Task: estimate the PBEsol result for the band of the rock of NH2 bonded to Hf (mixed with the Hf-N stretch of NH2 bonded to Hf; 2 modes per cell) at the reacting site after the step O-HfBr3* + NH3 → O-HfBr2(NH2)* + HBr (earlier: HfBr4 binds at O-H and loses Br as HBr) on hydroxylated (101) face of α-cristobalite SiO2 with 4.9 OH nm⁻² present as single silanols (cell covering 1.6 square nanometres) (remark: not checked against measurements; another conformer than in r2SCAN+rVV10; the product may have lower forms; less sure, as it couples to atoms that were held).
Answer: absolute IR intensity A per cell (E-field perpendicular to the surface) 0.7 km/mol